Simulation summary

Compound; Symmetry; Functional; Remark; Result
orthorhombic ZnCd2S3; Imm2; r2SCAN meta-GGA; -; "mass density 4.59 g/cc; decomposition energy (negative if stable) 12 meV atom⁻¹; cohesive energy Ec 2.93 eV per atom"
tetragonal Sn2GaNb5; I4/mcm; r2SCAN meta-GGA; -; "shear modulus μ 85 GPa; Young's modulus 218 GPa"
Ag(100) (Fm-3m)/CuI(110) (F-43m) interface; -; r2SCAN+rVV10; this method failed a lab check: work of separation; work per unit area to separate the interface into two free surfaces 0.868 J m⁻²
LaLu0.25Al0.75O3/LaGaO3 heterojunction, coherently strained to (001)-oriented SrTiO3; -; a dielectric-dependent hybrid + SOC; this method failed a lab check: barrier for electrons; conduction band step from the first layer to the second layer -0.596 eV